Calculated properties

- Ba₃RhBi (Pm3̄m, no. 221): r²SCAN+rVV10 E_f -0.67 eV per atom
- Mg₂Nb₂MoO₈ (C2/c, no. 15): r²SCAN+U E_f -2.78 eV per atom